Computed values

Ba2PbB2S6 in C2/m by r²SCAN+rVV10 => first-neighbor distance r(B–S) 1.82 Å, first-neighbor distance r(Pb–S) 2.90 Å, first-neighbor distance r(Ba–S) 3.26 Å
AsCuO₆Zn₂ in C2/c, monoclinic by r²SCAN => elastic stiffness C44 83.6 GPa, elastic stiffness C55 39.9 GPa, elastic stiffness C66 23.4 GPa, elastic stiffness C15 5.5 GPa, elastic stiffness C25 22.0 GPa, elastic stiffness C35 -6.4 GPa
Nb₂NiSi₂ in C2/m, monoclinic by r²SCAN => V_zz at the Ni nucleus 2.94 ×10²¹ V/m², η_Q(Ni) 0.25, absolute value of eQV_zz/h at the nickel nucleus 11.5 MHz, highest pure quadrupole resonance frequency of nickel 5.82 MHz
Al₄PtRhSr₂ in Amm2, orthorhombic by r²SCAN => absorptive part of the interband relative permittivity at 0.5 eV 55, absorptive part of the interband relative permittivity at 0.75 eV 42, absorptive part of the interband relative permittivity at 1 eV 25, absorptive part of the interband relative permittivity at 1.25 eV 21, absorptive part of the interband relative permittivity at 1.5 eV 15, absorptive part of the interband relative permittivity at 2 eV 8.1
Ag₂Cl₉K₃Pd in P3̄m1, trigonal by HSE => computed band-gap energy 0.0 eV
Be₁₃Hf in Fm3̄c, cubic by r²SCAN => mean net atomic charge of Hf from Bader analysis 1.56 e, mean net atomic charge of Be from Bader analysis -0.12 e
Sc4SbTe2Se in P2/m by r²SCAN => n(Sc 3d) per atom summed over filled states 1.9, scandium 3d band centre (filled states only, Fermi level at zero) -2.80 eV, n(Sb 5s) per atom summed over filled states 1.6, antimony 5s band centre (filled states only, Fermi level at zero) -10.24 eV, n(Sb 5p) per atom summed over filled states 4.0, antimony 5p band centre (filled states only, Fermi level at zero) -3.24 eV
Ag₃Ni₂O₆Rh in C2/m, monoclinic by r²SCAN+U => silver 4d density of states at the Fermi energy per eV per silver atom 0.12, nickel 3d density of states at the Fermi energy per eV per nickel atom 0.20, rhodium 4d density of states at the Fermi energy per eV per rhodium atom 1.18, oxygen 2p density of states at the Fermi energy per eV per oxygen atom 0.32
Ba₂NiO₆Os in P3̄m1, trigonal by HSE => computed smallest direct band-gap energy E_g,dir 1.07 eV
SrCrN3 in Cmcm by r²SCAN => ratio of absorption cross-section to particle volume for a small sphere suspended in water at wavelengths of 400 to 700 nm 22 μm²/μm³, ratio of absorption cross-section to particle volume for a small sphere suspended in water at wavelengths of 700 to 1350 nm 4.8 μm²/μm³
Rb2LaPuSe4 in P2/m by r²SCAN+rVV10 => net magnetization 0.6 μ_B/atom
Li₅N₄Np in Immm, orthorhombic by r²SCAN => energy above the hull (EAH) 69 meV per atom, cohesive energy (E_coh) 3.97 eV atom⁻¹, density 5.09 g/cm3, formation energy per atom including spin-orbit coupling -0.861 eV atom⁻¹
Hg3GeO2F6 in P-3m1 by r²SCAN+rVV10 => V_zz at the Ge nucleus 0.60 ×10²¹ V/m², η_Q(Ge) 0.00, absolute value of eQV_zz/h at the germanium nucleus 2.83 MHz, highest pure quadrupole resonance frequency of germanium 0.471 MHz, V_zz at the O nucleus -10.7 ×10²¹ V/m², η_Q(O) 0.00
Br₂HgK₂N₂O₁₂ in Pnnm, orthorhombic by r²SCAN => average atomic basin volume of potassium from Bader analysis 19.3 Å³, average atomic basin volume of mercury from Bader analysis 17.9 Å³, average atomic basin volume of nitrogen from Bader analysis 5.5 Å³, average atomic basin volume of bromine from Bader analysis 15.9 Å³, average atomic basin volume of oxygen from Bader analysis 15.6 Å³
As₂CaF₁₂ in I4̄2d, tetragonal by r²SCAN => mean net atomic charge of Ca from Bader analysis 1.74 e, mean net atomic charge of As from Bader analysis 3.27 e, mean net atomic charge of F from Bader analysis -0.69 e
AuCa₂CuN in P4/mmm, tetragonal by r²SCAN => atomic volume 18 A^3/atom